When tetragonal WMo (P4/nmm, tetragonal) is calculated with DFT-r2SCAN, the D(E) averaged from about 0.4 eV below to about 0.4 eV above EF is 0.516 states/eV per atom. When a Te-on-As substitution in monoclinic In3AlN3As (Pm, monoclinic) (1 out of 4) is calculated with DFT-PBEsol, the D(E) averaged from about 0.4 eV below to about 0.4 eV above EF is 0.192 states/eV per atom.